Calculated properties

According to PBE0-D3(BJ)/SMD//B3LYP-D4, oxidation of the Ge-Ge bond of cluster-model germanium, Ge(GeH$_{3}$)$_{3}$-GeH$_{3}$, by H$_{2}$O$_{2}$ with added F⁻ in water (3 additional explicit water molecules, 1 M preassociated etchant, single-step oxidation) (remark: this method missed its lab check; the change with temperature is unreliable; ωB97M-V's barriers for Ge and SiGe are far above those from measured etch rates) has a log10(k$_{Eyring}$/s⁻¹) per bond at 80 °C with 1 mol/L pre-associated etchant of -10.9.
At the r²SCAN level, the 17 O atoms (those within 4 Å of the defect) at an O vacancy holding one H (charge -1; as H on metal; the missing O was bonded to 1 In and 2 Ga; nearest metals Ga at 1.7 Å, In at 1.9 Å, Ga at 2.1 Å, Ga at 3.1 Å and Ga at 3.6 Å) in In-Ga-O in the amorphous phase (In:Ga at. ratio 1:5) (remark: not checked against measurements; a learned potential made the glass; metals trap two of the electrons, and in HSE06 such forms are almost never as stable as charge +1; without the cell's charged background, about 0.2 eV higher per unit of positive charge) shows a mean O 1s ΔBE (initial state, same atoms, defective minus defect-free) of -0.13 eV.